Simulation summary

1. Ge1 Sb1 Te3 (0001) surface (R-3, No. 148): r2SCAN+rVV10 E_surf 0.15 J/m^2
2. Cd2 Se8 Si3 (P-4, No. 81): DFT (r2SCAN) G 16 GPa, Young's modulus E 40 GPa